First-principles data

crystal & space group & system & experimental value & functional & remark & result \\
\hline
HeTa54 & P-4m2, no. 115 & NM calculation & - & r2SCAN meta-GGA & - & crystallographic density Dx 16.56 g cm⁻³; atomization energy per atom 7.75 eV per atom; N(EF) 1.145 per eV per atom \\
LiTaO2 & P6_3/mmc, no. 194 & - & - & the study of doping limits (r2SCAN, against HSE06's band edges) & - & n-type doping limit (E_CBM − EF) 1.32 eV \\
Ce4AsS3 & I4/mmm, no. 139 & - & - & DFT (PBEsol) & the magnetic order is undecided & total magnetic moment per atom 0.00 Bohr magnetons per atom \\
Li2In2SiS6 & Cc, no. 9 & - & band gap = 3.61 eV & G0W0 from r2SCAN & - & calculated G₀W₀ gap 3.86 eV \\